Simulation summary

| Crystal | Space group | Theory | Remark | Calculated band-gap energy [eV] |
|---|---|---|---|---|
| Zn<sub>2</sub>CuRu | Fm-3m, cubic | DFT-r2SCAN | - | 0.00 |
| V<sub>2</sub>Nb<sub>3</sub> | Fmmm, orthorhombic | DFT-HSE06 | doubtful: it relaxed to a cell whose proportions differ from the given one's by over 8% | 0.00 |